Simulation summary

formula & symmetry & case & theory & result \\
\hline
Ni$_{3}$PtSr$_{2}$ & R$\bar{3}$m & - & DFT-PBEsol & atomic volume 17 Å³ per atom \\
Sn$_{2}$NbS$_{6}$ & R$\bar{3}$ & - & rVV10 & ΔE$_{f}$ -0.7 eV atom⁻¹ \\
Sn$_{2}$FeBa$_{3}$O$_{9}$ & P$\bar{3}$m1 & at a pressure of 5 GPa & hybrid DFT (HSE06) & net magnetization 0.3 μ_B/atom \\
GaMn$_{2}$Re & Fm$\bar{3}$m & - & AM05 & Poisson's ratio (Hill) 0.320; longitudinal wave speed c$_{L}$ in a polycrystal 5.938 km/s; S-wave velocity of the polycrystalline material 3.058 km/s; Θ$_{D}$ (elastic) 445.1 K \\